Task: estimate the DFT (r2SCAN) result for Sc3Tl (Pm-3m).
Answer: largest atomic moment 0.50 μB, magnetisation 0.24 T, size of the spin polarisation at Fermi level 80 % and lead of parallel spins over the best other order 18 meV per magnetic atom

Q: What does DFT (r2SCAN) give for tetragonal HfV2 (I4_1/amd)?
A: The largest atomic moment is 1.08 μB, the magnetisation is 0.00 T, the size of the spin polarisation at Fermi level is 0.0 % and the lead of parallel spins over the best other order is -21 meV per magnetic atom.